Compound  Symmetry  Method  Result
Os<sub>2</sub>Fr<sub>3</sub>O<sub>8</sub>  #166  r2SCAN  sizes of spin moments (with spin-orbit coupling, Os) 0.48 μB; net spin moment (with spin-orbit coupling) 2.93 μB per formula unit
Rb3Pb2US6  C2/m  r²SCAN+rVV10  mean Bader charge (Rb) 0.80 e; mean Bader charge (Pb) 1.07 e; mean Bader charge (U) 2.18 e; mean Bader charge (S) -1.12 e
Al<sub>2</sub>Au<sub>6</sub>Cu  #69  r2SCAN  electrons per atom (filled shells, Cu 3d) 9.8; band centre from the Fermi level (filled shells, Cu 3d) -2.82 eV; electrons per atom (filled shells, Au 5d) 9.7; band centre from the Fermi level (filled shells, Au 5d) -5.12 eV; electrons per atom (filled shells, Al 3p) 2.5; band centre from the Fermi level (filled shells, Al 3p) -4.84 eV
GaTl<sub>2</sub>NaF<sub>6</sub>  #225  r2SCAN  electron density of states mass 1.2 m_e; effective density of conduction states at 300 K 3.2e+19 per cm³; distance to the next conduction band 1.15 eV; hole mass 1.9 m_e; hole density of states mass 11 m_e; effective density of valence states at 300 K 8.8e+20 per cm³